Simulation summary

ScRh3B (Pm-3m), (111) surface, ending in B over ScRh3 | r2SCAN meta-GGA | work function 5.0 eV
Ti6GaN (3-2-12) surface (R-3, No. 148), terminated by 2 Ti over Ti2GaN | r2SCAN meta-GGA | work function 3.7 eV
ZrCuGa (0001) surface (P6_3/mmc, No. 194), terminated by Zr over CuGa | r2SCAN meta-GGA | work function 2.8 eV
cubic CuIr2S4 (111) surface, terminated by half a layer of Ir over Cu | r2SCAN meta-GGA | work function 4.9 eV